Simulation summary

1. Na8Mo2N4SO3 (space group P1): HSE (remark: doubtful: the cell and its end members may not have kept one structure) ΔE_mix vs. P-1 Na₄MoN₂O₂ and P-1 Na₄MoN₂S₂ 16.67 meV per atom
2. Na4MoN2SO (space group P1): GAM (remark: doubtful: it includes the strain energy of another functional's geometry) ΔE_mix vs. P-1 Na₄MoN₂O₂ and P-1 Na₄MoN₂S₂ 7.089 meV per atom